DFT results

Compound, Case, Theory, Remark, "pre-modification mean ICOHP of the back bonds to O that survive, at surface Al that becomes bonded to 3 added F [eV]", "Mean ICOHP of the intact Al–O back bonds after modification, for surface Al bonded to 3 added F [eV]"
"F-substituted hydroxylated α-Al2O3(0001), initially 15.3 bridging OH per nm², with 15.3 per nm² of them replaced by F", surface area of 1.37 nm² per cell, r²SCAN+rVV10, from a provisional projection, -4.60, -4.57